DFT results

Q: What does LDA give for a 2D sheet of ZrPtS2Se2 (Pm) (1 layer) (remark: doubtful)?
A: The electron affinity (EA) is 4.93 eV.